Simulation summary

Compound & System & Method & Remark & Result \\
\hline
gaseous Sb(SiH3)3 & name: tris(silyl)antimony & B2GP-PLYP-D3(BJ)//ωB97X-D3(BJ) & not checked against measurements & vertical IE 8.86 eV; adiabatic IE 7.80 eV; adiabatic EA 0.17 eV; vertical detachment energy of the anion 1.41 eV \\
gas-phase reaction CuCl(NH3) → CuCl + NH3 & - & PBE0-D3(BJ) & - & reactant Cu-N distance to the leaving group 1.914 angstrom; total Mayer-Wiberg bond order to the leaving ligand 0.34; relaxed force constant of the cleaved bond, before cleavage 170 N/m; Σq_Bader over the atoms of the leaving ligand, reactant state 0.15 e; electronic bond dissociation energy without fragment relaxation 182 kJ/mol \\
O at the Σ7 (321)[-111] symmetric tilt grain boundary in fcc Rh & 1.23 solute atoms per nm² & PBEsol & the same calculation in r2SCAN missed its lab check & energy change on moving the solute from its most stable bulk Rh site to the most stable segregation site (negative if bound) -1.22 eV \\
B out-diffusion at the stepped Mo(321) surface & 1.8 B atoms/nm², from its most stable site up to 2.15 Å deep to that on the surface & BEEF-vdW on rescaled rev-vdW-DF2 geometries & not checked against measurements & overall ΔE‡ (no ZPE correction) 1.07 eV \\
octafluorocyclobutane adsorbed on fluorinated monoclinic HfO2(001), with 7.6 bridging F per nm² & coverage 0.95 per nm², intact & r2SCAN+rVV10 & one of several forms of this termination; the surface is metastable, as it has a lower form & shortest bond length between an F atom of the adsorbate and an Hf atom of the surface 2.47 angstrom; largest C-F bond length change upon adsorption 0.033 angstrom \\
the reactant complex of the gas-phase ligand exchange MoCl4 + SiH3N(CH3)2 → Mo(N(CH3)2)Cl3 + SiH3Cl & triplet & ωB97X-D3(BJ) & - & ΔS with respect to the free reactants at 298 K and 1 bar -187.6 J/(mol K); net Hirshfeld charge on the first reactant moiety -0.13 e; N$_{α}$ − N$_{β}$ on the first reactant fragment 1.95 \\
clean C54-TiSi$_{2}$(001) & N atom (bonded to 2 H, and to Si and Ti of the surface) of intact adsorbed NH2, coverage 0.64 per nm² & RPBE ΔSCF on r2SCAN+rVV10 geometries & its lab check passed, but had no case like this; the thin slab distorts; the surface is metastable, as it has a lower form & binding energy of the N 1s photoemission line (zero at the Fermi level, calibrated using one measured line) 398.84 eV \\
aqueous [Cu(HO2)(OH)(H2O)3] & square pyramidal, doublet, ligand bound by 1 O, protonated at O; ligand, in any protonation state: peroxide & B3LYP-D4/C-PCM with no outer waters & - & Cu-O(ligand) coordination bond length 1.957 angstrom; Cu–OH bond length 1.906 angstrom; shortest Cu–O(water) distance 2.050 angstrom; longest Cu–water bond distance 2.433 angstrom \\
polar orthorhombic (Pca21) ZrO2 with Ba on 3.12% of the cation sites and compensating vacancies on 1.56% of the O sites & clamped to the polar phase's (001) plane at -1% biaxial strain, in its own lowest orientation, one quasi-random Zr31BaO63 cell & r2SCAN & not checked against measurements & smallest of the three pseudocubic lattice parameters 5.024 angstrom; second-longest pseudocubic lattice parameter 5.157 angstrom; pseudocubic long-axis length 5.255 angstrom \\
a-MoO$_{3}$ with 4.1 OH/nm² (Mo native oxide model) & reaction SiMe2(NMe2)2 → SiC6H18N2(H)* (in which the surface's O-H bond parts, with what it took from the surface in brackets; SiMe2(NMe2)2 = bis(dimethylamino)dimethylsilane), 1.46 nm² cell & rev-vdW-DF2//r2SCAN+rVV10 & not checked against measurements; one patch of a glass that a learned potential made & energy change of reaction from isolated reactants to adsorbed products -1.62 eV \\
atomic Cl adsorbed on Ni-terminated δ-Ni2Si(100) (axes b < a < c) & - & RPBE//rev-vdW-DF2 & the same calculation in rev-vdW-DF2 missed its lab check on binding energies & free energy of adsorption with harmonic vibrational contributions at 200 °C and 10 Pa -2.08 eV; free energy of adsorption with harmonic vibrational contributions at 300 °C and 10 Pa -1.87 eV; free energy of adsorption with harmonic vibrational contributions at 400 °C and 10 Pa -1.67 eV \\
Si(111) covered by 1 ML H (one per top Si atom) & etch step (*Si)2SiF2 + HF(g) + H2O(g) → (*Si)SiF3 + *SiH + H2O(g) (HF breaking the Si-Si back bond, with H2O as the proton's relay; once the site has reacted with 1 HF), 1.15 nm² cell & transition-state theory on RPBE//r2SCAN+rVV10 & r2SCAN+rVV10 missed its lab check on barriers; a lower path may exist & base-10 logarithm of the forward rate constant in s⁻¹ at 25 °C, with the adsorbed state as the initial state -18.8 \\
O in place of N at the 180° domain wall on (21-30) in wurtzite AlN & an IDB* with a kink every 2½ cells, whose step moves those kinks, at -2% biaxial strain across the polar axis, charge +1, one defect per 81 Å² of wall & r2SCAN on r2SCAN+rVV10 geometries & not checked against measurements; uncorrected for its images' field, which can attract the wall & E$_{bind}$ (defect–wall, positive when attractive) 0.161 eV; magnitude of ΔE between the domains on either side of the wall 0.000 eV \\
gaseous GaMe2I & name: iododimethylgallium & PBE0-D3(BJ)//ωB97X-D3(BJ) & - & vertical IE 8.94 eV \\
Te solute at the Σ5(210)[001] STGB in fcc Ag & one solute atom per 0.75 nm² & PBEsol & only its sign in r2SCAN was checked against measurements & change in ideal work of separation per segregant atom, Rice-Wang thermodynamic model, segregant at its most favourable site on either fracture surface (negative if embrittling) -1.14 eV \\
an isolated pair of neutral Mn and Pd atoms & lowest electronic state found, head-on collision, by centre-of-mass energy & scalar-relativistic r2SCAN & not checked against measurements & classical turning point at 1 eV 1.743 angstrom; classical turning point at 3 eV 1.661 angstrom; classical turning point at 10 eV 1.495 angstrom; classical turning point at 30 eV 1.283 angstrom; classical turning point at 100 eV 1.030 angstrom; classical turning point at 300 eV 0.810 angstrom \\
a-SiO$_{2}$ slab with 4.1 surface OH per nm² & reaction O-H* + HBpin → O-B(pin)* + H2 (HBpin = pinacolborane), 1.45 nm² cell & ωB97M-V//r2SCAN+rVV10 & not checked against measurements; one patch of a glass that a learned potential made; the slab has a lower form & energy change of reaction from isolated reactants to adsorbed products -0.99 eV; ΔE, separated reactants → separated products -0.91 eV; reaction energy for desorption of the gaseous product 0.08 eV \\
aqueous equilibrium [Sb(OH)4]⁻ + C6H6O2 ⇌ [Sb(C6H4O2)(OH)2]⁻ + 2 H2O & ligand, in any protonation state: catecholate & r2SCAN-D4/SMD//B3LYP-D4 with 12 explicit outer waters & not checked against measurements, and ωB97M-V/SMD's mean absolute error on binding constants is 1.8 log units & log K at 25 °C 8.9 \\
amorphous In-Zn-O with In:Zn = 1:3 & O atom (bonded to 2 In and 1 Zn at 2.08 to 2.14 Å), defect-free, quenched sample 4 & HSE06 on r2SCAN geometries & such values missed their lab check; a learned potential made the glass & NQCC C_Q for ¹⁷O 4.41 MHz \\
clean RuAl(110) surface & C atom (in CO; bonded to O, and to 2 Ru and Al of the surface) of reacted Mo(CO)6 (split into C5MoO5 (on Al and Ru) and CO (on Al and Ru)), coverage 1.00 per nm² & r2SCAN+rVV10 & other products may be lower & r(C-O) 1.18 angstrom; minimum adsorbate–substrate bond length d(C–Ru) 1.97 angstrom; length of the longest bond from carbon to surface ruthenium 2.13 angstrom; C(adsorbate)-Al(surface) bond distance 2.31 angstrom; z − z(top heavy atom of the adsorbate-free surface) 1.5 angstrom \\
amorphous Al$_{2}$O$_{3}$ surface with OH at an areal density of 7.2 nm⁻² & F atom (bonded to B; accepting an H bond from O; one of 3 alike) of intact adsorbed BF3, coverage 0.90 per nm² & HSE06 ΔSCF on r2SCAN+rVV10 geometries & its lab check passed, but had no case like this; one small patch, and a learned potential made the glass; the surface is metastable, as it has a lower form; a bond of the surface opens & F 1s binding energy (referenced to the vacuum level of the adsorbate-free surface, calibrated to one measured line) 691.29 eV \\
native oxide of tungsten, modeled as amorphous WO$_{3}$ with 4.1 OH per nm² & reaction Ru(dmbd)(CO)3 → C9H9O3Ru* + H* (by C-H scission; Ru(dmbd)(CO)3 = tricarbonyl(2,3-dimethylbutadiene)ruthenium), 1.46 nm² cell & rev-vdW-DF2//r2SCAN+rVV10 & not checked against measurements; one patch of a glass that a learned potential made & energy change of reaction from isolated reactants to adsorbed products 0.82 eV \\
the gas-phase dissociative ionization e⁻ + Ti(NH2)(NMe2)2 → Ti(NH2)(NMe2) + NMe2⁺ + 2 e⁻ & - & r2SCAN-D4//ωB97X-D3(BJ) & not checked against measurements; a structure keeps a stray imaginary mode; a ground state's spin is unsure; the ion is taken intact, though it has a lower isomer & thermodynamic threshold (T = 0 K) 12.05 eV \\
cubic BN & interstitial hydrogen atom (H$_\text{i}$), charge +1, Cs symmetry & HSE06 at r2SCAN's lattice & - & H–N bond length at the defect 1.005 angstrom; H···N distance from the defect H atom to the nearest acceptor it points toward 1.726 angstrom \\
amorphous InGaZnO4 of low density (4.75 g/cm³) & O atom (bonded to 1 In and 2 Ga; 3.20 Å from the defect) at an O vacancy (charge 0; the missing O was bonded to 1 In, 2 Ga and 1 Zn; nearest metals Ga at 1.6 Å, In at 2.1 Å, Ga at 2.2 Å, Zn at 2.5 Å and Ga at 2.9 Å) & LAK on r2SCAN geometries & such values missed their lab check; a learned potential made the glass & NQCC C_Q for ¹⁷O 4.64 MHz \\
Br⁺ fragment ion production via e⁻ + NbBr$_{3}$ → NbBr$_{2}$ + Br⁺ + 2e⁻ in the gas phase & - & r2SCAN-D4//ωB97X-D3(BJ) & not checked against measurements & thermodynamic threshold (T = 0 K) 15.59 eV \\
a-SiO$_{2}$ (1 OH per 6 Si, Si$_{36}$O$_{75}$H$_{6}$ supercell) & reaction Si-O + NH3 → Si-NH2 + H-O of one molecule with one Si-O bond, at one 1.64 Å bond picked for a low transition state, with the attacked Si bonded to 4 O, and the leaving O to 2 Si at an angle of 120° to the bond & transition-state theory on r2SCAN+rVV10 & not checked against measurements; the glass is a bond-switching model; may be several orders of magnitude too high; no tunnelling or back reaction & log10(k/s⁻¹) at 25 °C, with the molecule already next to the bond -1.1; log10(r/s⁻¹) for the per-bond rate r at 25 °C and an equilibrium gas pressure of 1 bar -1.7 \\
As dangling bond (backed by one As, one Ga and one In) with added H near the interface of Al2O3 on As-terminated In0.5Ga0.5As(001) & 0.9 Å into the In0.5Ga0.5As from interface 1, the upper As-terminated (001) face of In0.5Ga0.5As against Al2O3 & HISS & one site in one model; the carrier is trapped on other atoms nearby; a lower structure may be missing; not checked against measurements & energy gain on capture of a free H atom (positive if bound) without change of the charge state 0 2.92 eV; H binding energy E$_{b}$ (free-atom reference, E$_{F}$ at the In$_{0.5}$Ga$_{0.5}$As VBM, positive = bound) 2.92 eV \\
aqueous-phase silicon–nitrogen bond hydrolysis assisted by HF in silicon nitride modeled as the Si(OH)$_{3}$-NH$_{2}$ cluster & 3 further explicit waters, etchant at 1 mol/L, associative path & ωB97M-V/C-PCM//B3LYP-D4 & this method missed its lab check; another path, with a much lower barrier, may be taken instead; ωB97M-V's Si-N barriers are far below those from measured etch rates & free energy of activation ΔG$_{act}$ (25 °C, max. rise from reactants or any prior minimum) 13.6 kJ/mol; log₁₀(k$_{TST}$/s⁻¹) per bond (25 °C, [etchant] = 1 M) 10.4 \\
Li and Ta co-doped wurtzite AlN (16.7% and 16.7% of cation sites, respectively) & stress-free, one quasi-random Al32Li8Ta8N48 cell & PBEsol & the same calculation in r2SCAN+rVV10 missed its lab check; functionals disagree widely & k_t² 41.5 % \\
Mn single atom on free-standing 1L h-BN with a four-atom vacancy cluster (one N plus three neighbours) terminated by 6 H, one per rim atom & where it lands & r2SCAN+rVV10 & this method missed its lab check & atom–sheet distance, measured from the sheet's mid-plane 3.20 angstrom \\
bare Cu(111) & surface Cu atom (bonded to 9 Cu, and to Cl of the adsorbate; 0.1 Å above the adsorbate-free surface's top heavy atom; one of 4 alike) beside reacted MoOCl4 (split into Cl3MoO (on Cu) and Cl (on Cu)), coverage 1.14 per nm² & r2SCAN+rVV10 & other products may be lower & shortest Cu-Cu bond distance 2.50 angstrom; max. Cu-Cu bond distance 2.57 angstrom; surface–adsorbate Cu–Cl bond length 2.55 angstrom \\